DFT results

Q: What does r2SCAN+rVV10 give for wz-AlN with a cation-site In concentration of 50% (relaxed lattice parameters and positions (zero stress), one Al<sub>24</sub>In<sub>24</sub>N<sub>48</sub> SQS, no configurational averaging)?
A: The longitudinal sound speed along c at open circuit is 7.58 km/s.